{"formula": "Nb2IrTe6", "sg": "#12", "case": "193Ir Mössbauer spectrum", "xc": "r²SCAN+rVV10", "ΔEQ(Ir) [mm/s]": -1.98, "Vzz(Ir) [×10²¹ V/m²]": -12.3, "electric field gradient asymmetry η at the iridium nucleus": 0.49}
{"formula": "ScIr2Ga4", "sg": "#166", "case": "193Ir Mössbauer spectrum", "xc": "r2SCAN", "ΔEQ(Ir) [mm/s]": 1.60, "Vzz(Ir) [×10²¹ V/m²]": 10.3, "electric field gradient asymmetry η at the iridium nucleus": 0.00}
{"formula": "NiCu8Au2", "sg": "C2/m", "case": "197Au Mössbauer spectrum", "xc": "r2SCAN", "ΔEQ(Au) [mm/s]": -0.21, "Vzz(Au) [×10²¹ V/m²]": -1.96, "electric field gradient asymmetry η at the gold nucleus": 0.31}
{"formula": "Li3AuI4", "sg": "#31", "case": "197Au Mössbauer spectrum", "xc": "r²SCAN+rVV10", "ΔEQ(Au) [mm/s]": -0.51, "Vzz(Au) [×10²¹ V/m²]": -4.76, "electric field gradient asymmetry η at the gold nucleus": 0.20}
{"formula": "RhAuAl2", "sg": "Cm", "case": "197Au Mössbauer spectrum", "xc": "r2SCAN", "ΔEQ(Au) [mm/s]": 2.15, "Vzz(Au) [×10²¹ V/m²]": 19.5, "electric field gradient asymmetry η at the gold nucleus": 0.52}
{"formula": "Sr2Au4In5", "sg": "#71", "case": "197Au Mössbauer spectrum", "xc": "r2SCAN", "ΔEQ(Au) [mm/s]": -1.40, "Vzz(Au) [×10²¹ V/m²]": -13.1, "electric field gradient asymmetry η at the gold nucleus": 0.15}
{"formula": "La2Pt4AuSn3", "sg": "#115", "case": "197Au Mössbauer spectrum", "xc": "r2SCAN", "ΔEQ(Au) [mm/s]": 1.28, "Vzz(Au) [×10²¹ V/m²]": 12.0, "electric field gradient asymmetry η at the gold nucleus": 0.00}
{"formula": "SrPd3AuIn", "sg": "#187", "case": "197Au Mössbauer spectrum", "xc": "r2SCAN", "ΔEQ(Au) [mm/s]": -2.76, "Vzz(Au) [×10²¹ V/m²]": -26.1, "electric field gradient asymmetry η at the gold nucleus": 0.00}
{"formula": "K2LiIrH6", "sg": "P-3m1", "case": "193Ir Mössbauer spectrum", "xc": "r2SCAN", "ΔEQ(Ir) [mm/s]": 0.12, "Vzz(Ir) [×10²¹ V/m²]": 0.79, "electric field gradient asymmetry η at the iridium nucleus": 0.00}
{"formula": "Rh2IrAl8", "sg": "Cm", "case": "193Ir Mössbauer spectrum", "xc": "r2SCAN", "ΔEQ(Ir) [mm/s]": -2.80, "Vzz(Ir) [×10²¹ V/m²]": -15.9, "electric field gradient asymmetry η at the iridium nucleus": 0.95}
{"formula": "MnPdAu2", "sg": "#123", "case": "197Au Mössbauer spectrum", "xc": "r2SCAN", "ΔEQ(Au) [mm/s]": 1.15, "Vzz(Au) [×10²¹ V/m²]": 9.42, "electric field gradient asymmetry η at the gold nucleus": 0.97}
{"formula": "La4CuAu2Sb8", "sg": "#121", "case": "197Au Mössbauer spectrum", "xc": "r²SCAN+rVV10", "ΔEQ(Au) [mm/s]": -0.32, "Vzz(Au) [×10²¹ V/m²]": -2.93, "electric field gradient asymmetry η at the gold nucleus": 0.35}